Compound; Space group; Case; Functional; Remark; Result
delafossite LuAgO2; -; -; HSE06+BSE; -; BSE refractive index at 589 nm 2.332
tetragonal YAg2 intermetallic; I4/mmm; -; DFT (PBEsol); without LO-TO splitting; top zone-centre optical mode 175 cm^-1
monoclinic rubidium sodium gallium iodide Rb2NaGaI4; P2/m; P = 1 GPa; DFT (r2SCAN); -; "largest I–ligand distance in the first coordination shell 3.600 Å; volume change -6.011 %"
monoclinic magnesium tantalum oxide Mg2TaO3; C2/m; -; hybrid DFT (HSE06); -; calculated band-gap energy 0.00 eV
tetragonal magnesium zinc mercury sulfide Mg2ZnHgS4; P-42m; -; hybrid DFT (HSE06); without LO-TO splitting; top zone-centre optical mode 348 cm^-1
tetragonal aluminum oxide AlO; I4/mmm; -; hybrid DFT (HSE06); -; V/N 12.7 Å³/atom
trigonal magnesium boride Mg2B; P-3m1; -; PET-OMat-S (machine-learned potential); -; "Hill shear modulus 41.95 GPa; VRH Young's modulus 102.4 GPa; elastic stiffness coefficient c11 169.4 GPa; elastic stiffness coefficient c12 28.29 GPa; elastic stiffness coefficient c13 15.88 GPa; elastic stiffness coefficient c33 106.1 GPa"
orthorhombic ZrPtPdZn intermetallic; Imm2; -; HSEsol; -; V/N 16.0 Å³/atom
CuPbSb; P213; -; hybrid DFT (HSE06); -; calculated band-gap energy 0.00 eV
LiAg4Cl5; I4/m; -; hybrid DFT (HSE06); -; conduction-band effective mass 0.32 mₑ
orthorhombic In2Al2AsSb3; Pmm2; -; hybrid DFT (HSE06); -; conduction-band effective mass 0.07 mₑ
cubic Ba2MgSbO6; Fm-3m; -; hybrid DFT (HSE06); -; DOS within ~0.2 eV of EF 0.638 states/eV per atom
orthorhombic mercury zinc selenide Hg3ZnSe4; Amm2; P = 2 GPa; vdW-DF3-opt2; -; V/N 27.0 Å³/atom
hexagonal chromium tin oxide CrSnO2; P6_3/mmc; +0.75% (11-20) biaxial strain; PBEsol+DMFT; -; "largest long-lived d-shell local moment in the paramagnetic state 2.942 μ_B; largest instantaneous d-shell moment m_inst 3.079 μ_B"
trigonal AlB7P8; P3m1; -; PET-OMat-S (machine-learned potential); -; V/N 12.8 Å³/atom
tetragonal Ta2Nb intermetallic; I4/mmm; -; BEEF-vdW; -; "orientationally averaged ρλ figure of merit 4.707 10⁻¹⁶ Ω m²; bulk resistivity × MFP, basal plane 4.363 10⁻¹⁶ Ω m²; c-axis resistivity–mean free path product 5.587 10⁻¹⁶ Ω m²; νH 0.363; longitudinal wave speed cL in a polycrystal 4.378 km/s; polycrystalline transverse sound velocity 2.031 km/s"
trigonal rubidium lithium rhodium bromide Rb2LiRhBr6; P-3m1; -; DFT (r2SCAN); -; conduction-band effective mass 1.10 mₑ
HfMn3CuZn; R3m; -; LAK; -; DOS within ~0.4 eV of EF 0.833 states/eV per atom
SrMg2InZn; I4mm; -; DFT (PBEsol); -; formation energy -0.23 eV/atom
tetragonal Si2ClF5; I4mm; -; DFT (LDA); doubtful: it relaxed to a cell whose proportions differ from the given one's by over 8%; V/N 17.7 Å³/atom
tetragonal TaHfSi2P2; P4mm; -; hybrid DFT (HSE06); -; calculated band-gap energy 0.00 eV
trigonal BaLaNi2Bi2 intermetallic; P-3m1; -; hybrid DFT (HSE06); -; formation energy -0.68 eV/atom
monoclinic InGa2BSb4; Pm; +1% (001) biaxial strain; MS-B86bl; -; calculated band-gap energy 0.00 eV
rhombohedral V2Nb2MoWP6; R3; -; DFT (r2SCAN); -; formation energy -0.84 eV/atom